Within ωB97M-V//ωB97X-D3(BJ), gaseous Sb(OMe)2⁻ (anion of: dimethoxoantimony) is found to have a GS spin multiplicity of 1.